Computed values

At the DFT-r2SCAN level, Ba2PdH4 in I4/mmm shows a calculated E_g (direct) of 1.923 eV.

According to PBEsol0, GaAl3InCuS8 in R3m, No. 160 has a calculated electronic band gap of 2.61 eV.

At the DFT-PBEsol level, AlSc2N3 in I4/mmm, No. 139 (+0.75% strain applied along the [001] axis) (remark: without LO-TO splitting) shows a top zone-centre optical mode of 698 cm^-1.

At the DFT-r2SCAN level, TiCsFrCl6 in F-43m, No. 216 (remark: without LO-TO splitting) shows a top zone-centre optical mode of 323 cm^-1.

According to PET-OMat-S (machine-learned potential), PbHg3TeSe3 in Cm (on the lattice of CdHg3TeSe3) (remark: without LO-TO splitting) has a top zone-centre optical mode of 173 cm^-1.

At the MACE-MPA-0 (machine-learned potential) level, Al2Ni3AuTi2 in P-4m2, No. 115 shows an elastic stiffness c44 of 84.56 GPa, a VRH Poisson's ratio of 0.364, an isotropic aggregate V_P of 5.223 km/s, a transverse sound velocity v_t of the polycrystalline aggregate of 2.416 km/s and a Debye temperature Θ_D from the average sound velocity of 338.6 K.

According to LAK, CuAg2PSe4 in I-4, No. 82 (remark: doubtful: it includes the strain energy of another functional's geometry) has a ΔH_f of -0.20 eV/atom.

At the DFT-HSE06 level, orthorhombic NiGe in Pnma, No. 62 (-0.8% biaxial strain parallel to (010)) shows a density of states within about 0.2 eV of the Fermi energy of 0.186 states/eV per atom, a ΔE vs. the undeformed cell of 1.157 meV per atom and an average in-plane stress (tensile positive) of -1.796 GPa.